Calculated properties

cubic Pt [Fm-3m], Co impurity on the (111) surface, fcc-site adsorption of atomic Co on the terrace, line density 1 per 8.3 Å of step, non-reconstructed (332) vicinal face with close-packed B steps (triangular risers), 12.8 Å terrace width / DFT-PBEsol (remark: converged only to about 0.04 eV) / change in work function (Φ − Φ_clean): -0.59 eV
cubic Cu [Fm-3m], Pt impurity on the (111) surface, unreconstructed vicinal (557), A-type steps, 12.4 Å terraces, Pt substituting for a mid-terrace surface Cu atom, one per 7.6 Å of step length / DFT-PBEsol (remark: converged only to about 0.04 eV) / change in work function (Φ − Φ_clean): 0.09 eV